[RPBE//r2SCAN+rVV10] Si(111) covered by 1 ML H (one per top Si atom), etch step (*Si)GeH3 → *SiH + GeH2(g) (GeH2 leaving), lateral cell area of 1.15 nm² (remark: r2SCAN+rVV10 missed its lab check on barriers; a lower path may exist; the products lie above the transition state; the saddle covers only part of the step): activation energy barrier = 1.41 eV, effective activation energy Ea,eff (largest uphill climb from any state to a later one, desorption included) = 1.63 eV
[ωB97M-V//r2SCAN+rVV10] Si₀.₅Ge₀.₅(100) (2×1) reconstruction with one H on each atom of the dimers, etch step (*Ge)Ge(OH)3 + H2O(g) + H2O(g) → *GeH + Ge(OH)4(g) + H2O(g) (H2O breaking the last Ge-Ge back bond, with a second H2O as the proton's relay; once the site has reacted with 2 H2O), lateral cell area of 1.22 nm² (remark: r2SCAN+rVV10 missed its lab check on barriers; a higher saddle may lie on the way; a lower path may exist; one random arrangement of the alloy): forward activation barrier starting from the adsorbed reactant = 1.97 eV, transition-state energy vs. reactants at infinite separation = 1.05 eV, ETS − E_products(ads) = 1.71 eV